First-principles data

We ran r²SCAN on Sr2Cu(PO4)2(310) surface in C2/m, No. 12 (outermost layer 2 O, subsurface O, from the bulk band edges) and found that its ionization energy is 6.97 eV. When PdSeO4 in C2/c, No. 15 is calculated with r²SCAN, the formation energy is -0.55 eV per atom. We ran r2SCAN with HSE06 band edges on a Li-on-Hg substitution in ordered Hg0.5Zn0.5S in Pmn2_1, No. 31 and found that its transition level above valence band (0/-1) is 0.03 eV and its transition level below conduction band (0/-1) is 1.46 eV. When X2-Lu2SiO5(10-1) surface (outermost layer O, subsurface O and Lu, from the bulk band edges) is calculated with r²SCAN, the electron affinity is 2.42 eV.